Calculated properties

Ni15CuSn4 (space group P4/mmm) by r2SCAN meta-GGA -> N(EF) with SOC 0.73 per eV per atom
NiCl2O8 (space group #148) by HSE06 hybrid DFT -> theoretical smallest valence-to-conduction band separation at the same k-point 5.66 eV
Cu2Mn3TiP6O24 (space group #1) by r2SCAN+U -> theoretical smallest valence-to-conduction band separation at the same k-point 0.51 eV
Pt4W (space group #87) by r2SCAN meta-GGA -> elastic modulus c16 -36.2 GPa
Cs3WS4 (space group Pnma) by r2SCAN+rVV10 -> minimum tungsten–sulfur bond distance d_min 2.24 angstrom, minimum cesium–sulfur bond distance d_min 3.42 angstrom
TiPa8S17 (space group #12) by r2SCAN meta-GGA -> volume 22 Å³ per atom
Y2S3O12 (space group #15) by r2SCAN meta-GGA -> mean Bader atomic volume of yttrium 12.2 Å^3, mean Bader atomic volume of sulfur 3.4 Å^3, mean Bader atomic volume of oxygen 15.1 Å^3
HfNbRu2 (space group Fm-3m) by r2SCAN meta-GGA -> 5d-projected local density of states at the Fermi level per eV per hafnium atom 0.35, 4d-projected local density of states at the Fermi level per eV per niobium atom 0.97, 4d-projected local density of states at the Fermi level per eV per ruthenium atom 0.82
Sm2PmK3Se6 (space group #12) by r2SCAN+rVV10 -> electron DOS effective mass 1.3 m₀, 300 K effective density of conduction-band states NC 3.8e+19 cm⁻³, energy distance from the lowest conduction band to the next 0.37 eV, hole effective mass mh* 0.72 m₀, mh* (DOS) 1.4 m₀, effective density of states in the valence band at 300 K 4e+19 cm⁻³
Y2Au4ZnAl3 (space group P-4m2) by r2SCAN meta-GGA -> ε2 at 0.5 eV excluding the intraband (Drude) term 81, ε2 at 0.75 eV excluding the intraband (Drude) term 41, ε2 at 1 eV excluding the intraband (Drude) term 25, ε2 at 1.25 eV excluding the intraband (Drude) term 24, ε2 at 1.5 eV excluding the intraband (Drude) term 20, ε2 at 2 eV excluding the intraband (Drude) term 8.7
Co2CaAsN (space group #63) by r2SCAN meta-GGA -> bare plasma frequency ωpl 1.78 eV, rms Fermi velocity ⟨v_F²⟩^(1/2) 1.62 ×10⁵ m/s, interconnect figure of merit ρλ 28.7 ×10⁻¹⁶ Ω m², minimum unscreened plasma frequency 1.72 eV, largest intraband plasma frequency 1.87 eV, resistivity scaling figure of merit ρλ for the best axis 25.0 ×10⁻¹⁶ Ω m²
Ga4Zn7Ca3 (space group #12) by r2SCAN meta-GGA -> bulk modulus B 64 GPa
AcO2H2Cl (space group #62) by r2SCAN meta-GGA -> formation energy per atom -2.3 eV per atom
Co12Ca2P7 (space group #174) by r2SCAN meta-GGA -> ε2 at 0.5 eV excluding the intraband (Drude) term 39, ε2 at 0.75 eV excluding the intraband (Drude) term 41, ε2 at 1 eV excluding the intraband (Drude) term 35, ε2 at 1.25 eV excluding the intraband (Drude) term 36, ε2 at 1.5 eV excluding the intraband (Drude) term 28, ε2 at 2 eV excluding the intraband (Drude) term 22
Ni2ZrGe3 (space group #139) by r2SCAN meta-GGA -> minimum nickel–germanium bond distance d_min 2.27 angstrom, minimum zirconium–germanium bond distance d_min 2.95 angstrom
Sn2AlPd8 (space group #71) by r2SCAN meta-GGA -> lightness (L*) 82, colour parameter a* 0.00, CIE 1976 b* coordinate 3, CIELAB chroma C* 3